First-principles data

Calculations on a neutral Zn-on-Mg antisite (site 2 of 3) in Mg₆ZnO₇ (C2/m, no. 12) (simulation box of 42 atoms) with GGA-PBEsol yield a mean outward shift of the defect site's first shell of neighbours of 0.027 Å and a largest shift of a host atom of 0.029 Å. With DFT-LDA, we obtain for a neutral Mg monovacancy in MgAl₂ (P3̄m1, no. 164) (simulation box of 27 atoms) a mean outward shift of the defect site's first shell of neighbours of -0.038 Å and a largest shift of a host atom of 0.062 Å. With r²SCAN, we obtain for a neutral P-on-Y antisite (site 3 of 3) in Y3Sc2InP6 (P3m1) (48-atom cell) a mean outward shift of the defect site's first shell of neighbours of -0.135 Å and a largest shift of a host atom of 0.255 Å. With GGA-PBEsol, we obtain for a neutral In-on-Sc antisite in ScInAl₂N₄ (P3m1, no. 156) (simulation box of 32 atoms) a mean outward shift of the defect site's first shell of neighbours of 0.056 Å and a largest shift of a host atom of 0.113 Å. With GGA-PBEsol, we obtain for a neutral Rb vacancy in Rb3As5O9 (P31m) (34-atom cell) a mean outward shift of the defect site's first shell of neighbours of 0.088 Å and a largest shift of a host atom of 0.429 Å. With rev-vdW-DF2, we obtain for a neutral Se monovacancy (site 1 of 3) in ordered WS₀.₅Se₁.₅ (P3m1, no. 156) (simulation box of 24 atoms) a mean outward shift of the defect site's first shell of neighbours of -0.066 Å and a largest shift of a host atom of 0.080 Å. Calculations on a neutral Ba monovacancy (site 2 of 3) in 6H-Ba₄Ta₂O₉ (P6₃/m, no. 176) (simulation box of 30 atoms) with GGA-PBEsol yield a mean outward shift of the defect site's first shell of neighbours of 0.150 Å and a largest shift of a host atom of 0.296 Å. Calculations on a neutral Cd monovacancy (next to 2 Cl and 4 I) in ordered CdI₁.₅Cl₀.₅ (R3̄m, no. 166) (simulation box of 24 atoms) with r2SCAN+D3(BJ) yield a mean outward shift of the defect site's first shell of neighbours of -0.074 Å and a largest shift of a host atom of 0.559 Å. With GGA-PBE, we obtain for a neutral Sn monovacancy in ordered Sn₀.₁₂₅Ge₀.₈₇₅ (P4̄3m, no. 215) (simulation box of 32 atoms) a mean outward shift of the defect site's first shell of neighbours of -0.425 Å and a largest shift of a host atom of 0.425 Å. Calculations on a neutral Cu monovacancy (site 3 of 4) in AgCu₇O₄ (P2/m, no. 10) (simulation box of 24 atoms) with GGA-PBEsol yield a mean outward shift of the defect site's first shell of neighbours of -0.088 Å and a largest shift of a host atom of 0.108 Å. Calculations on a neutral N monovacancy (next to 3 Ga and 1 In) in ordered In₀.₅Ga₀.₅N (R3m, no. 160) (simulation box of 28 atoms) with r²SCAN yield a mean outward shift of the defect site's first shell of neighbours of 0.052 Å and a largest shift of a host atom of 0.337 Å. Calculations on a neutral F monovacancy in inverse perovskite lithium barium fluoride (simulation box of 40 atoms) with r²SCAN yield a mean outward shift of the defect site's first shell of neighbours of 0.068 Å and a largest shift of a host atom of 0.068 Å.